Computed values

Nb₃B₄ (#71), crystal structure from r²SCAN, cell edges a, b, c in order of increasing length
functional: r2SCAN+SOC + Boltzmann transport with a constant mean free path
remark: not checked against measurements
orbital MR (B ⊥ I, Bλ = 100 T nm, three-axis average): 1.6 %
orbital MR (B ⊥ I, Bλ = 1000 T nm, three-axis average): 39 %
orbital Δρ_∥/ρ_0 averaged over three axes at Bℓ = 100 T·nm: 0.94 %
orbital Δρ_∥/ρ_0 averaged over three axes at Bℓ = 1000 T·nm: 19 %

Ca2In (Pnma), r2SCAN structure, axes b < a < c
functional: r2SCAN + Boltzmann transport with a constant mean free path
remark: not checked against measurements
orbital MR (B ⊥ I, Bλ = 100 T nm, three-axis average): 3.5 %
orbital MR (B ⊥ I, Bλ = 1000 T nm, three-axis average): 96 %
orbital Δρ_∥/ρ_0 averaged over three axes at Bℓ = 100 T·nm: 1.5 %
orbital Δρ_∥/ρ_0 averaged over three axes at Bℓ = 1000 T·nm: 26 %

SrHgSn (#186), r2SCAN-optimized geometry
functional: HSE06 + Boltzmann transport with a constant mean free path
remark: not checked against measurements; its Fermi surface is small, so slight doping could change this greatly
orbital MR (B ⊥ I, Bλ = 100 T nm, three-axis average): 8.3 %
orbital MR (B ⊥ I, Bλ = 1000 T nm, three-axis average): 220 %
orbital Δρ_∥/ρ_0 averaged over three axes at Bℓ = 100 T·nm: 2.7 %
orbital Δρ_∥/ρ_0 averaged over three axes at Bℓ = 1000 T·nm: 25 %

LaOsGe₃ (#107), r2SCAN-optimized geometry
functional: PBEsol + Boltzmann transport with a constant mean free path
remark: not checked against measurements
orbital MR (B ⊥ I, Bλ = 100 T nm, three-axis average): 0.57 %
orbital MR (B ⊥ I, Bλ = 1000 T nm, three-axis average): 26 %
orbital Δρ_∥/ρ_0 averaged over three axes at Bℓ = 100 T·nm: 0.19 %
orbital Δρ_∥/ρ_0 averaged over three axes at Bℓ = 1000 T·nm: 7.8 %

BaRu₃Sn₆ (#63), DFT-r2SCAN optimised structure, c_0 < a_0 < b_0
functional: LAK + Boltzmann transport with a constant mean free path
remark: not checked against measurements
orbital MR (B ⊥ I, Bλ = 100 T nm, three-axis average): 2.6 %
orbital MR (B ⊥ I, Bλ = 1000 T nm, three-axis average): 91 %
orbital Δρ_∥/ρ_0 averaged over three axes at Bℓ = 100 T·nm: 0.81 %
orbital Δρ_∥/ρ_0 averaged over three axes at Bℓ = 1000 T·nm: 15 %

MgCuSn (F-43m), r2SCAN structure
functional: r2SCAN + Boltzmann transport with a constant mean free path
remark: not checked against measurements
orbital MR (B ⊥ I, Bλ = 100 T nm, three-axis average): 0.81 %
orbital MR (B ⊥ I, Bλ = 1000 T nm, three-axis average): 23 %
orbital Δρ_∥/ρ_0 averaged over three axes at Bℓ = 100 T·nm: 0.89 %
orbital Δρ_∥/ρ_0 averaged over three axes at Bℓ = 1000 T·nm: 19 %

Pt₈In₂As (#123), r2SCAN-optimized geometry
functional: LAK + Boltzmann transport with a constant mean free path
remark: not checked against measurements
orbital MR (B ⊥ I, Bλ = 100 T nm, three-axis average): 3.3 %
orbital MR (B ⊥ I, Bλ = 1000 T nm, three-axis average): 71 %
orbital Δρ_∥/ρ_0 averaged over three axes at Bℓ = 100 T·nm: 1.5 %
orbital Δρ_∥/ρ_0 averaged over three axes at Bℓ = 1000 T·nm: 20 %

YCuIn (#189), r2SCAN-optimized geometry
functional: PBEsol + Boltzmann transport with a constant mean free path
remark: not checked against measurements
orbital MR (B ⊥ I, Bλ = 100 T nm, three-axis average): 1.1 %
orbital MR (B ⊥ I, Bλ = 1000 T nm, three-axis average): 33 %
orbital Δρ_∥/ρ_0 averaged over three axes at Bℓ = 100 T·nm: 0.53 %
orbital Δρ_∥/ρ_0 averaged over three axes at Bℓ = 1000 T·nm: 13 %

Cs₂AgAuCl₆ (#225), r2SCAN-optimized geometry
functional: r2SCAN+SOC + Boltzmann transport with a constant mean free path
remark: not checked against measurements; without dispersion, so weakly bound layers or chains may lie too far apart
orbital MR (B ⊥ I, Bλ = 100 T nm, three-axis average): 2.3 %
orbital MR (B ⊥ I, Bλ = 1000 T nm, three-axis average): 46 %
orbital Δρ_∥/ρ_0 averaged over three axes at Bℓ = 100 T·nm: 0.52 %
orbital Δρ_∥/ρ_0 averaged over three axes at Bℓ = 1000 T·nm: 8.2 %

Li2RhAl (F-43m), r2SCAN structure
functional: PBEsol + Boltzmann transport with a constant mean free path
remark: not checked against measurements
orbital MR (B ⊥ I, Bλ = 100 T nm, three-axis average): 0.66 %
orbital MR (B ⊥ I, Bλ = 1000 T nm, three-axis average): 22 %
orbital Δρ_∥/ρ_0 averaged over three axes at Bℓ = 100 T·nm: 0.22 %
orbital Δρ_∥/ρ_0 averaged over three axes at Bℓ = 1000 T·nm: 5.2 %

RbHg2 (Imma), r2SCAN structure, axes a < b < c
functional: PBEsol + Boltzmann transport with a constant mean free path
remark: not checked against measurements
orbital MR (B ⊥ I, Bλ = 100 T nm, three-axis average): 2.2 %
orbital MR (B ⊥ I, Bλ = 1000 T nm, three-axis average): 50 %
orbital Δρ_∥/ρ_0 averaged over three axes at Bℓ = 100 T·nm: 2.0 %
orbital Δρ_∥/ρ_0 averaged over three axes at Bℓ = 1000 T·nm: 31 %

Ag₂ScAl (#225), r2SCAN-optimized geometry
functional: LAK + Boltzmann transport with a constant mean free path
remark: not checked against measurements
orbital MR (B ⊥ I, Bλ = 100 T nm, three-axis average): 0.92 %
orbital MR (B ⊥ I, Bλ = 1000 T nm, three-axis average): 46 %
orbital Δρ_∥/ρ_0 averaged over three axes at Bℓ = 100 T·nm: 0.40 %
orbital Δρ_∥/ρ_0 averaged over three axes at Bℓ = 1000 T·nm: 6.4 %